Computed values

Within r2SCAN, the (0001) surface of hexagonal AlTi2N (space group #194) (slab: large) is found to have a ΔE_F* (r2SCAN) of -3.102 eV. Within r2SCAN, trigonal Zr2O (space group #149) is found to have a ΔE_F* (r2SCAN) of -3.063 eV. Within r2SCAN, the (001) surface of tetragonal TaZrN (space group #129) is found to have a ΔE_F* (r2SCAN) of -1.639 eV. Within r2SCAN, the (131) surface of orthorhombic SnInZr (space group #63) (slab: large) is found to have a ΔE_F* (r2SCAN) of -1.968 eV. Within r2SCAN, the (010) surface of Hf3TiN2 (space group Amm2) (slab: large) is found to have a ΔE_F* (r2SCAN) of -3.673 eV. The (100) surface of ZrTi2N (space group C2/m) (slab: large) was studied in r2SCAN, where its ΔE_F* (r2SCAN) equals -3.059 eV. The (211) surface of tetragonal ZrHf2Ge2 (space group #127) was studied in r2SCAN, where its ΔE_F* (r2SCAN) equals -2.898 eV. hexagonal Zn2Ta (space group #194) was studied in r2SCAN, where its ΔE_F* (r2SCAN) equals -1.934 eV. Within r2SCAN, the (11-20) surface of hexagonal Fe3Zr2Si (space group #194) (slab: large) is found to have a ΔE_F* (r2SCAN) of -2.444 eV. Within r2SCAN, Nb6PdPt (space group Pm-3) is found to have a ΔE_F* (r2SCAN) of -2.395 eV. The (210) surface of HfTiAs (space group Pnma) was studied in r2SCAN, where its ΔE_F* (r2SCAN) equals -2.828 eV. The (10-1) surface of monoclinic Ta5ZrC6 (space group #12) was studied in r2SCAN, where its ΔE_F* (r2SCAN) equals -1.767 eV.